Simulation summary

r2SCAN gives the (013) orthorhombic Nd2Au5Zn5 surface (No. 47) a surface energy of 1.07 J/m². r²SCAN+rVV10 gives the (110) tetragonal Ag2HgGeSe4 surface (No. 82) (remark: perhaps lowered by a distortion) a surface energy of 0.41 J/m². r2SCAN gives the (010) triclinic Ca3Al3N5 surface (No. 2) a surface energy of 1.49 J/m². r2SCAN gives the (021) surface of YTeF (Cmcm) a surface energy of 0.41 J/m². r²SCAN+rVV10 gives the (11-21) hexagonal MgGa5 surface (No. 191) a surface energy of 0.21 J/m². r²SCAN+rVV10 predicts that the (100) triclinic CuHg8Cd3Te12 surface (No. 1) has a surface energy of 0.33 J/m². r2SCAN gives the (210) tetragonal Co4Rh surface (No. 87) a surface energy of 2.48 J/m². r2SCAN predicts that the (111) orthorhombic V3CrIr4 surface (No. 65) has a surface energy of 2.80 J/m².